DFT results

Calculations on monoclinic C10H6CdN10O6 (C2/c) with r²SCAN+rVV10 yield a shear modulus of elasticity of 7.4 GPa, an E of 19.7 GPa, a Poisson's ratio ν of 0.33, a D_calc of 2.15 g/cm3, an incompressibility K of 18.7 GPa and a universal anisotropy index A^U of 1.4.
With r2SCAN, we obtain for cubic Sr2GaVO6 (Fm-3m) an electron DOS mass m_de of 5.1 m0, an effective density of states at the conduction band edge at 300 K of 2.9e+20 cm^-3, an energy separation to the next conduction band of 0.29 eV, an effective mass (holes) of 1.8 m0, a hole density-of-states effective mass of 5.1 m0 and an effective density of states for holes at T = 300 K of 2.9e+20 cm^-3.